ALD surface step Si2H6* + F* → SiH3SiH2* + HF* on Ru(0001) with 11.8 nm⁻² of preadsorbed F, periodic surface cell of 1.02 square nanometres by harmonic transition-state theory on RPBE//rev-vdW-DF2 (remark: an adsorbed state may be short-lived; only an estimate, as no saddle converged) -> 300 °C reverse rate constant per site at unit coverages, log10(k/s⁻¹) -7.7
H2_ad → 2 H_ad on Ir(211) with a preadsorbed O layer of 9.1 atoms nm⁻², periodic surface cell of 1.09 square nanometres by harmonic transition-state theory on RPBE//rev-vdW-DF2 (remark: the layer rearranges into a lower form than its reference; the layer has a lower arrangement that the search missed; the search may have missed a lower arrangement of the layer; the saddle is mainly another motion than the bond's breaking) -> 300 °C reverse rate constant per site at unit coverages, log10(k/s⁻¹) 7.8